Computed values

Hf₄CO [P2₁/c], (100) face
functional: r2SCAN+rVV10
workfunction: 3.8 eV

TaMn₂B₄ [Immm], (110) face
functional: r2SCAN meta-GGA
workfunction: 4.5 eV

Ta₄NbB₆ [Cmmm], (081) face
functional: r2SCAN meta-GGA
workfunction: 4.7 eV

Zr3SnC [Cmcm], (130) surface
functional: r2SCAN meta-GGA
workfunction: 3.8 eV

Sc₂Fe₃Si [P6₃/mmc], (112̄0) face
functional: r2SCAN meta-GGA
workfunction: 3.8 eV

YPd₂Al₃ [P6/mmm], (202̄1) face
functional: r2SCAN meta-GGA
workfunction: 4.1 eV

Sc₈RuAg₂ [C2/m], (010) face
functional: r2SCAN meta-GGA
workfunction: 3.5 eV

CsCl-type YAl, (210) face
functional: r2SCAN meta-GGA
workfunction: 3.4 eV

Ac₂Ge₂Te [R3̄m], (101̄4) face
functional: r2SCAN+D4
workfunction: 2.8 eV

Ba7In3O2 [Cmmm], (010) surface
functional: r2SCAN meta-GGA
workfunction: 2.5 eV

VMnGa₅ [Cmmm], (110) face
functional: r2SCAN meta-GGA
workfunction: 4.4 eV

Fe₃Zn [Cmmm], (010) face
functional: r2SCAN meta-GGA
workfunction: 4.9 eV

LaCo₂AsN [Cmcm], (112) face
functional: r2SCAN meta-GGA
workfunction: 3.4 eV

Pd₃Ge₂ [Cmcm], (111) face
functional: r2SCAN+rVV10
workfunction: 4.7 eV

Ba₂PaO₄ [Pbam], (010) face
functional: r2SCAN meta-GGA
workfunction: 1.9 eV

Fe₅Ga₂Si [I4/mmm], (101) face
functional: r2SCAN meta-GGA
workfunction: 4.4 eV

B33 ZrNi [Cmcm], (010) surface, no spin
functional: r2SCAN meta-GGA
workfunction: 3.6 eV

Ac5Pd2O12 [C2/m], (310) surface
functional: r2SCAN meta-GGA
workfunction: 5.3 eV

Y₆RhS₅ [C2/m], (131) face
functional: r2SCAN meta-GGA
workfunction: 2.8 eV

ScBC [P6₃/mmc], (112̄4) face
functional: r2SCAN meta-GGA
workfunction: 3.1 eV

Rb₂PtSb [Cmcm], (310) face
functional: r2SCAN+rVV10
workfunction: 1.4 eV

MnP-type palladium monosilicide [Pnma], (013) face
functional: r2SCAN meta-GGA
workfunction: 4.7 eV

Sc₂Mg₃ [I4/mmm], (001) face
functional: r2SCAN+rVV10
workfunction: 3.5 eV

Fe4CoSiB2 [I4/mcm], (112) surface
functional: r2SCAN meta-GGA
workfunction: 4.2 eV

Zr₂TaC₂ [C2/c], (101̄) face
functional: r2SCAN meta-GGA
workfunction: 3.5 eV

Hf₂CuGe₄ [Cmcm], (041) face
functional: r2SCAN meta-GGA
workfunction: 4.8 eV

TiW2Ge6 [C222], (201) surface
functional: r2SCAN meta-GGA
workfunction: 4.4 eV

NiPtGe₂ [P2₁/m], (001) face, without spin polarization
functional: r2SCAN meta-GGA
workfunction: 4.6 eV

C38-type manganese aluminum germanide, (110) face
functional: r2SCAN meta-GGA
workfunction: 4.1 eV

tetragonal dimanganese boride [I4/mcm], (312) face
functional: r2SCAN meta-GGA
workfunction: 4.4 eV

ZrTiCo [Pnma], (111) surface, no spin
functional: r2SCAN meta-GGA
workfunction: 3.2 eV

Nb₅Ga₃ [I4/mcm], (211) face
functional: r2SCAN meta-GGA
workfunction: 3.7 eV